{"compound": "tin sesquisulfide", "system": "two-dimensional crystal", "method": "TASK", "E_vac − E_CBM [eV]": 4.20}
{"compound": "monoclinic ordered AgAlS0.5Se1.5", "space_group": "No. 5", "system": "(100) surface plane, 10.8 Å slab", "method": "SCAN", "E_vac − E_CBM [eV]": 4.42}
{"compound": "InAlS2Se", "space_group": "Cmc21", "system": "sheet, 2 layers", "method": "PBEsol+D3", "E_vac − E_CBM [eV]": 4.69}
{"compound": "orthorhombic ordered LaP0.2As0.8", "space_group": "No. 71", "system": "(010) surface plane, 9.1 Å slab", "method": "r²SCAN+D3(BJ)-ATM", "E_vac − E_CBM [eV]": 3.65}
{"compound": "trigonal S6Sn2Te", "space_group": "No. 162", "system": "two-dimensional crystal, 1 layer thick", "method": "LDA", "E_vac − E_CBM [eV]": 5.10}
{"compound": "BeZnGe2As4", "space_group": "I-4", "system": "(100) surface, 11.0 Å film", "method": "r2SCAN", "E_vac − E_CBM [eV]": 4.34}
{"compound": "Sr2LuBiO6", "space_group": "P21/c", "system": "(010) surface, 11.9 Å film", "method": "HSE12s+SOC", "E_vac − E_CBM [eV]": 3.97}
{"compound": "monoclinic BaS4Ti", "space_group": "No. 15", "system": "(001) surface plane, 13.9 Å slab", "method": "HISS", "E_vac − E_CBM [eV]": 3.46}
{"compound": "LiAuS2", "space_group": "C2/m", "system": "(100) surface, 13.4 Å film", "method": "r2SCAN", "E_vac − E_CBM [eV]": 5.53}
{"compound": "rhombohedral strontium zinc oxide", "space_group": "No. 166", "system": "(11-20) surface plane, 5.7 Å slab", "method": "PBEsol", "E_vac − E_CBM [eV]": 2.24}
{"compound": "rhombohedral ordered Rb0.8K0.2H", "space_group": "No. 166", "system": "(11-20) surface plane, 6.2 Å slab", "method": "r2SCAN", "E_vac − E_CBM [eV]": 0.71}
{"compound": "trigonal CaMg2O8P2", "space_group": "No. 147", "system": "(10-11) surface plane, 11.5 Å slab", "method": "r2SCAN", "E_vac − E_CBM [eV]": 1.83}
{"compound": "rhombohedral scandium(III) telluride", "space_group": "No. 167", "system": "(0001) surface plane, 6.6 Å slab", "method": "optPBE-vdW", "E_vac − E_CBM [eV]": 4.39}
{"compound": "hexagonal C2Sc4SeSn", "space_group": "No. 187", "system": "(11-20) surface plane, 5.1 Å slab", "method": "r2SCAN", "E_vac − E_CBM [eV]": 3.38}
{"compound": "copper(II) tetracyanoborate", "system": "two-dimensional crystal", "method": "r²SCAN+D4", "E_vac − E_CBM [eV]": 7.40}
{"compound": "tetragonal Br2Cl4Cs2S", "space_group": "No. 139", "system": "(100) surface plane, 11.1 Å slab", "method": "TASK", "E_vac − E_CBM [eV]": 3.81}